With r2SCAN meta-GGA, we obtain for the complex formed by N incorporated on the O sublattice and N incorporated on the O sublattice in theta-aluminium oxide (energetically preferred configuration in each charge state) (remark: not checked against measurements) a relaxation volume for q = +2, EF at the VBM of 6.7 Å³, a defect relaxation volume in charge state +2 at EF = E_CBM of 21.0 Å³, a sensitivity of the defect formation energy to biaxial tensile strain in the (001) plane, charge state +2, electron chemical potential at the VBM of -69 meV/% and a strain coefficient of the formation energy for uniaxial stress along [100], tension positive, charge state q = +2, EF = VBM of 63 meV/%. With r2SCAN meta-GGA, we obtain for Fe in an interstitial position in monoclinic hafnium dioxide (P21/c, No. 14) (energetically preferred configuration in each charge state) (remark: not checked against measurements) a relaxation volume for q = +1, EF at the VBM of 7.1 Å³ and a defect relaxation volume in charge state +1 at EF = E_CBM of 7.9 Å³. Calculations on the complex formed by a Si vacancy and S incorporated on the Si sublattice in 4H-carborundum (in the most stable geometry along its diffusion pathway) with DD-r2SCAN (remark: a rival form or path lies close; not checked against measurements) yield a relaxation volume for q = +1, EF at the VBM of -9.0 Å³ and a defect relaxation volume in charge state +1 at EF = E_CBM of -8.5 Å³. Calculations on the complex formed by C incorporated on the Si sublattice and C incorporated on the Si sublattice in α-quartz silicon dioxide (P3221, No. 154) (energetically preferred configuration in each charge state) with DD-r2SCAN (remark: depends on the cell's size; the pair may not be bound; not checked against measurements) yield an Ω_rel at q = 0 of -62.9 Å³, a biaxial strain coefficient of the formation energy, (001) plane, tensile strain positive, charge state q = 0 of 242 meV/%, a strain derivative of the defect formation energy for uniaxial stress along [100] (tensile strain positive), charge state 0, minimum over defect orientations of 74 meV/% and a strain derivative of the defect formation energy for uniaxial stress along [100] (tensile strain positive), charge state 0, maximum over defect orientations of 143 meV/%.